Calculated properties

Task: estimate the r2SCAN meta-GGA result for an O atom (bonded to 3 In; to 3 In and 1 Ga without the defect; 1.57 Å from the defect) at interstitial H (charge +1; as a hydroxyl; nearest metals In at 2.3 Å, In at 2.5 Å, In at 2.8 Å, In at 2.8 Å and In at 2.8 Å) in amorphous indium gallium oxide with an atomic In:Ga ratio of 2:1 (remark: such values missed their lab check; a learned potential made the glass).
Answer: ¹⁷O quadrupolar coupling constant C_Q 3.61 MHz and EFG asymmetry parameter η 0.82

Task: estimate the r2SCAN meta-GGA result for an O atom (bonded to 4 In at 2.10 to 2.31 Å) in glassy In₂O₃ (pristine, quenched model 6) (remark: such values missed their lab check; a learned potential made the glass).
Answer: ¹⁷O quadrupolar coupling constant C_Q 2.07 MHz and EFG asymmetry parameter η 0.52

Q: What does HSE06 on r2SCAN geometries give for an O atom (bonded to 4 In; 3.70 Å from the defect) at interstitial H (charge +1; as a hydroxyl; nearest metals Ga at 2.5 Å, In at 2.6 Å, In at 2.6 Å, In at 2.9 Å and In at 3.1 Å) in amorphous mixed oxide of indium, gallium and zinc in the atomic proportions 5:1:3 (remark: such values missed their lab check; a learned potential made the glass)?
A: The ¹⁷O quadrupolar coupling constant C_Q is 1.55 MHz.

Q: What does r2SCAN meta-GGA give for an O atom (bonded to 1 In and 3 Zn; 2.93 Å from the defect) at an O vacancy with one H 2.6 Å away (charge -1; as H on metal; the missing O was bonded to 3 In and 1 Zn; the metals nearest to the vacant site are In at 1.8 Å, Zn at 2.3 Å, In at 2.3 Å, In at 2.6 Å and Zn at 2.8 Å) in amorphous mixed oxide of indium, gallium and zinc in the atomic proportions 2:1:3 (remark: such values missed their lab check; a learned potential made the glass; it may ionize in a larger cell; metals trap two of the electrons, and in HSE06 such forms are almost never as stable as charge +1; the sign means little, as η is near 1)?
A: The ¹⁷O quadrupolar coupling constant C_Q is 2.35 MHz and the EFG asymmetry parameter η is 0.90.